Simulation summary

crystal	symmetry	method	formation energy [eV/atom]
orthorhombic Sc₆AlIn₃N₁₀	Amm2	GGA-PBE	-1.09